First-principles data

[r2SCAN] amorphous InGaZnO4 of low density (5.53 g/cm³), In atom (with a share of the trapped electrons; neighbours O at 2.07, 2.17, 2.25 and 2.40 Å; nearest metal In at 2.92 Å; 3.01 Å from the defect) at interstitial H (charge -1; as a hydroxyl; nearest metals In at 2.5 Å, In at 2.7 Å, Zn at 2.7 Å, In at 2.7 Å and In at 2.9 Å) (remark: a learned potential made the glass; metals trap two of the electrons, and in HSE06 such forms are almost never as stable as charge +1; includes a lasting rearrangement of the glass): change in s-orbital occupation in the atomic sphere relative to the same atom in the defect-free structure = 0.10